Computed values

## F diffusion along the Σ5 (310)[001] symmetric tilt grain boundary in bcc Mo
r2SCAN meta-GGA results
remark: this method missed its lab check
energy of the substitutional F above the most stable state of F there: 0.85 eV
energy of the interstitial F above the most stable state of F there: 0.00 eV